clean GaN(10-10) slab, C atom (bonded to O and 2 C) of intact adsorbed acetylacetone (enol), coverage 1.01 per nm²; r2SCAN ΔSCF on r2SCAN+rVV10 geometries (remark: not checked against measurements; at best metastable, as a reacted form is lower; less sure, as electrons probably drifted into a level that the hole pulls down); C 1s core-electron binding energy shift (ΔCEBE) relative to C attached to O and 2 C in gas-phase 2,4-pentanedione, with bond lengths to heavy atoms of 1.25, 1.43 and 1.50 Å: -0.99 eV; final-state (screening) part of the C 1s shift (relative to C bonded to O and 2 C in gaseous Hacac, 1.25, 1.43 and 1.50 Å from its heavy neighbours): -2.00 eV
amorphous InGaZnO_x (In/Ga/Zn molar ratio 2/1/2), O atom (bonded to 1 Ga and 3 Zn; 2.85 Å from the defect) at an O vacancy (charge +2; the missing O was bonded to 1 In, 1 Ga and 1 Zn; nearest metals Ga at 1.9 Å, Zn at 2.0 Å, In at 2.6 Å, Ga at 3.3 Å and Ga at 3.3 Å); LAK on r2SCAN geometries (remark: such values missed their lab check; a learned potential made the glass; includes a lasting rearrangement of the glass); ¹⁷O C_Q: 3.01 MHz
GaSb (space group F-43m) doped with 2.7×10²⁰ cm⁻³ Si occupying 1.56% of the Ga sublattice, periodic array of neutral dopants, at the undoped r2SCAN+rVV10 lattice, no spin-orbit coupling; LAK on r2SCAN geometries (remark: the same calculation in HSE06 missed its lab check; the sampled k-points may miss some valleys); blue shift of the absorption edge of the undoped host at the same electron concentration in jellium: 0.384 eV; electron optical effective mass (undoped host, same electron concentration, jellium background): 0.162 m_e; unscreened plasma energy Ep of the undoped host with an equal conduction-electron density on a uniform positive background: 1.53 eV
argutite (germanium oxide), Tc-on-Ge substitution, charge -1, spin 1, about D2h symmetry, nucleus: Ge with 6 O at 1.83 to 1.93 Å, 2.9 Å from the atom with the most spin, mean of 2 alike; DFT-HSE06; nuclear quadrupole coupling constant CQ of ⁷³Ge: -29.0 MHz; η: 0.31; spin density integrated over the atom's Voronoi cell: -0.002 electrons; integrated s spin density inside the atomic PAW sphere: -0.002 electrons
bixbyite indium sesquioxide [Ia-3], Ru-on-In substitution, S6-symmetric In site, charge +2, 3 unpaired electrons; DFT-PBEsol; nearest-neighbor Ru–O distance (6 O atoms): 1.98 Å; Ru–O stretching force constant for the 6 nearest O neighbors: 6.8 eV/Å²
hydroxylated monoclinic ZrO2(001), with 7.5 bridging OH per nm², band of the O-H stretch of weakly hydrogen-bonded OH bonded to two Zr (2 modes per cell) at the reacting site after the step O-H* + HfCl4 → O-HfCl3* + HCl, 1.1 nm² cell; r2SCAN+rVV10 (remark: such values missed their lab check in r2SCAN+rVV10; the product may have lower forms); mean harmonic wavenumber weighted by IR intensity: 3729 1/cm; harmonic frequency with H replaced by D: 2715 1/cm
Ca-doped Σ3 (111)[1-10] symmetric tilt grain boundary of fcc Cu, one solute atom per 0.66 nm²; DFT-r2SCAN (remark: only its sign was checked against measurements); ΔW_sep per solute atom (Rice-Wang), solute at the most stable site of either fracture surface, negative for embrittlement: -2.50 eV; ΔW_sep (solute at its lowest-energy fracture-surface site): -0.60 J m⁻²
amorphous In-Ga-Zn oxide (In:Ga:Zn = 2:3:1), In atom (neighbours O at 2.06, 2.13, 2.13 and 2.18 Å; nearest metal Ga at 3.11 Å; 2.47 Å from the defect) at an O vacancy holding one H (charge 0; as H on metal; the missing O was bonded to 2 In and 2 Ga; nearest metals Ga at 2.0 Å, Ga at 2.0 Å, In at 2.5 Å, In at 2.5 Å and In at 3.5 Å); LAK on r2SCAN geometries (remark: not checked against measurements; a learned potential made the glass; the isotropic part lacks core polarization; this form is never the stable one in HSE06); A_iso(¹¹⁵In): 94.0 MHz; ¹¹⁵In hyperfine coupling tensor principal component (smallest in magnitude): 75.0 MHz; ¹¹⁵In HFCC (intermediate-magnitude principal component): 78.0 MHz; ¹¹⁵In A-tensor principal value (largest by absolute value): 130 MHz
wurtzite ZnO [P63mc], Ga on Zn's site next to a vacancy of Zn, net spin 2 μB at charge +1 and 1 μB at charge 0; r2SCAN + one-dimensional multiphonon theory with HSE06 coupling (remark: less sure for a partly filled level; one charge would lose its carrier to a band; from an extrapolated curve; other routes probably dominate; such values missed their lab check badly, and real capture can be far faster); electron capture cross-section σn at room temperature via direct multiphonon emission, defect charge q = +1 before capture: 4.6e-24 cm²
amorphous phase of CaMgSi2O6, reaction Si-O + NH3 → Si-NH2 + H-O of one molecule with one Si-O bond, at one 1.65 Å bond picked for a low product, with the attacked Si bonded to 4 O, and the leaving O to 1 Si and 2 Mg at angles of 113° and 125° to the bond, in the product; r2SCAN+rVV10 (remark: a learned potential made the glass; other bonds change too); internuclear distance r between the attacked silicon and the leaving oxygen: 3.25 Å; d(Si–N) between the attacked atom and the N from the molecule: 1.76 Å; N(molecule)–H(transferred) distance: 2.78 Å; distance of the transferred hydrogen atom from the leaving oxygen atom: 0.97 Å
N at the O site near the SiO2-on-GaN polar-face interfaces, 2.0 Å into the amorphous SiO2 from interface 2, the N face, (000-1), of GaN against SiO2, at a site bonded to 1 Ga + 1 Si; DFT-HSE06 (remark: one site in one model); net spin moment of the cell at charge 0: 1 Bohr magnetons; shortest bond length of the N atom, to Si, charge state 0: 1.667 Å; partial charge of the nitrogen atom from intrinsic atomic orbitals, charge state 0: -0.70 e; largest Hirshfeld-projected spin on any one atom, an N atom, charge state 0: 0.76 Bohr magnetons
zinc-blende ZnSe [F-43m], interstitial Se, net spin 1 μB at charge +1 and 0 μB at charge 0; DFT-r2SCAN (remark: such barriers missed their lab check, and real ones can be far lower); classical thermal barrier for electron capture from the 1D configuration-coordinate model, starting charge state +1: 1.80 eV
hexagonal TaN (tantalum(III) nitride) [P-6m2], free-standing (0001) nanofilm (thickness 1.3 nm), 9 atomic layers, both faces Ta-terminated, with 6.7 Cl atoms/nm² adsorbed in an ordered layer on the top face, 300 K, current along [11-20], by projection on atomic spheres; DFT-r2SCAN (remark: a slightly lower magnetic state may exist; the adsorbed atoms are so close that they probably repel and overlap); ballistic conductance projected onto layer 6 from the top (N), normalised to the total: 0.2 %; ballistic conductance projected onto layer 7 from the top (Ta), normalised to the total: 7.3 %; ballistic conductance projected onto layer 8 from the top (N), normalised to the total: 3.4 %; ballistic conductance projected onto layer 9 from the top (Ta), normalised to the total: 76.8 %
tetragonal Hf0.5Zr0.5O2:Al,V (P42/nmc, 9.38% Al and 9.38% V relative to all cations), stress-free, one quasi-random Hf13Zr13Al3V3O64 cell; r2SCAN+rVV10 (remark: not checked against measurements; the tetragonal cell is distorted, and is tetragonal only on average); Hill bulk modulus, BH: 166 GPa; Hill-averaged shear modulus: 65 GPa
pristine (100) facet of TiN, one impact of a neutral 15 eV Ar atom, incident along the normal, aimed at a point 0.1 Å from the highest atom, which is N, on a line that passes 0.10 Å from N at the top and 0.10 Å from Ti 2.2 Å below the top, slab at 0 K, depths below the host's highest atom, negative above it; r2SCAN molecular dynamics (remark: one trajectory, not a mean); depth coordinate of the projectile at time 1.3 fs: -3.59 Å; depth coordinate of the projectile at time 8.9 fs: -2.94 Å; depth coordinate of the projectile at time 16.7 fs: -2.29 Å; depth coordinate of the projectile at time 25.2 fs: -1.65 Å; depth coordinate of the projectile at time 44.6 fs: -1.02 Å; depth coordinate of the projectile at time 47.2 fs: -1.03 Å
amorphous Ga-Zn oxide (Ga:Zn = 2:1), O atom (neighbours Ga at 1.81 Å (which has 4 O), Zn at 1.93 Å (4 O), Ga at 1.93 Å (5 O); 3.43 Å from the defect) at an O vacancy (charge +2; the missing O was bonded to 2 Ga and 1 Zn; nearest metals Ga at 1.9 Å, Ga at 2.0 Å, Zn at 2.0 Å, Zn at 3.2 Å and Ga at 3.3 Å); HSE06 on r2SCAN geometries (remark: such values missed their lab check; a learned potential made the glass; includes a lasting rearrangement of the glass); ¹⁷O C_Q: 5.60 MHz; quadrupole asymmetry parameter η: 0.30
PH3 on an AlN(0001) slab with 75% as many F as top Al atoms, coverage 1.00 per nm², intact; rev-vdW-DF2//r2SCAN+rVV10 (remark: not checked against measurements; the slab has an unscreened polarization field; a bond of the surface opens); adsorption energy (negative if bound): -1.60 eV
the transition state of the gas-phase silylation GeH4 + Si2Cl6 → GeH3SiCl3 + SiHCl3, singlet path; ωB97X-D3(BJ); magnitude of ν_imag: 330 1/cm; germanium–silicon interatomic distance for the additional bond joining the reactants: 2.76 Å; Mayer bond order (MBO) of the additional Ge–Si bond linking the reactants: 0.34; overall charge on the first reactant's atoms by Hirshfeld (stockholder) partitioning: 0.24 e
rutile TiO2 supercell (16 formula units) with 1 Ga substituting for Ti and 1 Cl for O, lowest arrangement found, stress-free, space group Cm; r2SCAN+rVV10 (remark: not checked against measurements; the rutile cell can't hold a distortion that may lower it); average bond length dav of Ti: 1.944 Å; minimum first-shell bond length R_min of Ti: 1.768 Å; effective number of nearest neighbors around Ti: 5.5; maximum atomic displacement of Ti relative to its ideal position: 0.42 Å; average bond length dav of Ga: 1.965 Å; minimum first-shell bond length R_min of Ga: 1.931 Å
amorphous InGaZnO_x (In/Ga/Zn molar ratio 3/2/1), O atom (bonded to 2 In and 1 Ga; 2.75 Å from the defect) at an O vacancy (charge +2; the missing O was bonded to 1 In and 2 Ga; nearest metals Ga at 1.7 Å, In at 2.4 Å, Ga at 2.9 Å, Ga at 3.0 Å and In at 3.4 Å); DFT-r2SCAN (remark: not checked against measurements; a learned potential made the glass; includes a lasting rearrangement of the glass; without the cell's charged background, about 0.2 eV higher per unit of positive charge; with the core hole its sign may differ); initial-state O 1s core-level shift (CLS) from the mean O binding energy in the defect-free film: 0.10 eV; initial-state O 1s core-level binding energy shift relative to the same atom in the defect-free structure: 0.23 eV
metal-ferroelectric-metal stack of (111)-oriented Pca2_1 Hf0.5Zr0.5O2 and Pt(111) electrodes at zero bias, 6 cation planes thick, ordered alloy, fcc Pt strained to fit the film, abrupt single-domain model, polarization counted from cubic fluorite, with 1/2 O removed and 1/2 N added for each outermost cation at its top interface; r2SCAN+rVV10 (remark: not checked against measurements; an electrode reconstructed); difference in electron barrier height averaged over both contacts (upward minus downward polarisation): 0.09 eV; voltage on the top electrode that equalizes the depths of the two ferroelectric wells, to first order: -0.12 V
MoSi2 [I4/mmm], Ga migration by the interstitial mechanism; optB86b-vdW on r2SCAN geometries (remark: not checked against measurements; may not be converged with the cell's size); solution energy at the highest saddle point, relative to bulk Ga: 5.70 eV
gaseous AlMe(OSiMe3), name: methyl(trimethylsiloxo)aluminium; binary-encounter-Bethe (BEB) theory on G0W0 levels//ωB97X-D3(BJ) (remark: not checked against measurements); electron-impact total ionization cross section (TICS) at 50 eV: 20.5 Å²; electron-impact total ionization cross section (TICS) at 70 eV: 21.2 Å²; electron-impact total ionization cross section (TICS) at 100 eV: 20.3 Å²; electron-impact total ionization cross section (TICS) at 200 eV: 15.8 Å²; electron-impact total ionization cross section (TICS) at 500 eV: 9.07 Å²; electron-impact total ionization cross section (TICS) at 1000 eV: 5.45 Å²
reaction cyclo[C(CHCH2)CHCHCHCH]* → cyclo[C(CCH2)CHCHCHCH]* + H* on Ni-terminated δ-Ni2Si(100) (axes b < a < c) precovered with 15.3 Si per nm², 1.05 nm² cell; RPBE//rev-vdW-DF2 (remark: the barrier may be too high, as the path starts above the reactants' lowest state); reaction barrier measured from the adsorbed reactant: 1.85 eV; ETS(covered) − ETS(clean), both relative to the gas phase: 1.36 eV